Simulation summary

compound, space group, case, functional, energy of formation [eV]
ordered Hf0.25Zr0.75SiS, I4mm, "point defect Si_{i} (q = 0), relative to the pure elements, supercell of 24 atoms", PET-MAD-S 1.6 (machine-learned potential), 4.4